At the PET-OMat-S (machine-learned potential) level, trigonal potassium tungsten osmium oxide (KWOsO6) (P312) shows a G_H of 23.45 GPa, an aggregate Young's modulus Y (VRH) of 60.02 GPa, a stiffness matrix element C11 of 155.2 GPa, a stiffness matrix element C12 of 78.35 GPa, a stiffness matrix element C13 of 17.68 GPa and a stiffness matrix element C33 of 28.88 GPa.
According to DFT (PBEsol), hexagonal barium strontium oxide (BaSrO2) (P-6m2) (remark: without LO-TO splitting) has a top zone-centre optical mode of 449 cm-1.
At the r2SCAN meta-GGA level, Pd10SeS7 (P1) shows a cell length a of 4.475 Å, a b-axis length of 6.493 Å, a cell length c of 10.83 Å, a density of 7.388 g cm⁻³, an average nearest-neighbor distance of 2.348 Å and a shortest Pd–X distance (X in the first shell) of 2.323 Å.
According to SCAN, Cs4K2SbP (P-6m2) has an effective mass of electrons of 0.20 m_e.
At the HSE06 hybrid DFT level, hexagonal cesium vanadium trichloride (P63/mmc) shows a largest on-site spin moment of 2.665 μB. Experiment gives CsVCl3 (P63/mmc) an ordered moment of 1.9 μB (CsNiCl3 type, single crystal, for V, extrapolated to 0 K).
At the r2SCAN meta-GGA level, SrInAlF6 (P312) (on the lattice of CaInAlF6) shows an average nearest-neighbor distance of 1.967 Å and a ⟨d_NN⟩ (Sr site, 6-fold coordination) of 2.359 Å.
At the PET-OMAD-S (machine-learned potential) level, rhombohedral Pt2Cu3Ag2 intermetallic (R3m) shows a ΔE_f of -0.02 eV atom⁻¹.
At the r2SCAN meta-GGA level, LaFe2Ge (P63/mmc) shows a transverse wave speed c_T in a polycrystalline solid of 2.320 km/s and a Θ_D (elastic) of 285.6 K.